Simulation summary

* Ag1 Au2 Cu1 Si2 Te8 Zn2 (space group P2): r2SCAN meta-GGA maximum directional lattice thermal conductivity at 300 K from the Boltzmann transport equation with r2SCAN 0.42 W/(m·K), isotopically pure average lattice thermal conductivity at 300 K (r2SCAN, BTE) 0.37 W/(m·K), fractional four-phonon contribution to the inverse lifetime of heat-carrying phonons at 300 K from Boltzmann transport theory at the r2SCAN level 27.9 %, phonon mean-free-path at a normalised accumulated thermal conductivity of 0.5 at 300 K (Peierls–Boltzmann equation, r²SCAN) 3.5 nm, phononic thermal conductivity κ_ph parallel to the crystallographic a axis at 300 K from the BTE at the r2SCAN level 0.42 W/(m·K), BTE-calculated b-direction phonon thermal conductivity κ_ph at 300 K in r2SCAN 0.31 W/(m·K)
* Ag3 As12 Ge3 K1 Si3 Sn4 (space group P1): r2SCAN+rVV10 phononic thermal conductivity κ_ph parallel to the crystallographic a axis at 300 K from the BTE at the r2SCAN level 0.90 W/(m·K), phonon mean-free-path at a normalised accumulated thermal conductivity of 0.5 at 300 K (Peierls–Boltzmann equation, r²SCAN) 17.7 nm, isotopically pure average lattice thermal conductivity at 300 K (r2SCAN, BTE) 0.83 W/(m·K), fractional four-phonon contribution to the inverse lifetime of heat-carrying phonons at 300 K from Boltzmann transport theory at the r2SCAN level 20.8 %, maximum directional lattice thermal conductivity at 300 K from the Boltzmann transport equation with r2SCAN 0.90 W/(m·K)